Calculated properties

[WC] NaAg3ZrSe4 [P-43m], +2% biaxial strain in the (111) plane: computed VBM–CBM gap = 1.03 eV